gaseous WF3(NH2)⁻, doublet, anion of: amidotrifluorotungsten by PBE0-D3(BJ)//ωB97X-D3(BJ) => quartet–doublet electronic energy gap (E<sub>Q</sub> − E<sub>D</sub>) 0.08 eV
gaseous TaEtCl2⁻, doublet, anion of: dichloro(ethyl)tantalum by PBE0-D3(BJ)//ωB97X-D3(BJ) (remark: a ground state's spin is unsure) => quartet–doublet electronic energy gap (E<sub>Q</sub> − E<sub>D</sub>) -0.13 eV
gaseous Ir(O2CH)⁻, doublet, rearranged, anion of: (formato)iridium by r2SCAN-D4//ωB97X-D3(BJ) (remark: a ground state's spin is unsure) => quartet–doublet electronic energy gap (E<sub>Q</sub> − E<sub>D</sub>) -0.04 eV
gaseous W(C6H6)⁻, doublet, anion of: (benzene)tungsten by B2GP-PLYP-D3(BJ)//ωB97X-D3(BJ) (remark: a ground state's spin is unsure) => quartet–doublet electronic energy gap (E<sub>Q</sub> − E<sub>D</sub>) 0.35 eV
gaseous NiH(dmap)⁺, doublet, cation of: (1-dimethylamino-2-propoxo)hydridonickel by r2SCAN-D4//ωB97X-D3(BJ) => quartet–doublet electronic energy gap (E<sub>Q</sub> − E<sub>D</sub>) 0.58 eV
gaseous Co(MeCp)2, name: bis(methylcyclopentadienyl)cobalt by B2GP-PLYP-D3(BJ)//ωB97X-D3(BJ) => quartet–doublet electronic energy gap (E<sub>Q</sub> − E<sub>D</sub>) 0.69 eV
gaseous Fe(CO)3⁻, doublet, anion of: tricarbonyliron by PBE0-D3(BJ)//ωB97X-D3(BJ) (remark: a ground state's spin is unsure) => quartet–doublet electronic energy gap (E<sub>Q</sub> − E<sub>D</sub>) 0.31 eV
gaseous IrF2(OH)⁻, doublet, anion of: difluoro(hydroxo)iridium by B2GP-PLYP-D3(BJ)//ωB97X-D3(BJ) => quartet–doublet electronic energy gap (E<sub>Q</sub> − E<sub>D</sub>) 0.16 eV
gaseous MoCp(OH)2, name: (cyclopentadienyl)dihydroxomolybdenum by B2GP-PLYP-D3(BJ)//ωB97X-D3(BJ) (remark: a ground state's spin is unsure) => quartet–doublet electronic energy gap (E<sub>Q</sub> − E<sub>D</sub>) 0.00 eV
gaseous Ir(thd)⁻, doublet, anion of: (2,2,6,6-tetramethyl-3,5-heptanedionato)iridium by ωB97M-V//ωB97X-D3(BJ) (remark: a ground state's spin is unsure) => quartet–doublet electronic energy gap (E<sub>Q</sub> − E<sub>D</sub>) -0.06 eV
gaseous W(CO)2⁻, doublet, anion of: dicarbonyltungsten by ωB97M-V//ωB97X-D3(BJ) (remark: spin-contaminated) => quartet–doublet electronic energy gap (E<sub>Q</sub> − E<sub>D</sub>) 0.32 eV
gaseous MoOCl(OH)⁻, doublet, anion of: chloro(hydroxo)oxomolybdenum by PBE0-D3(BJ)//ωB97X-D3(BJ) => quartet–doublet electronic energy gap (E<sub>Q</sub> − E<sub>D</sub>) 0.21 eV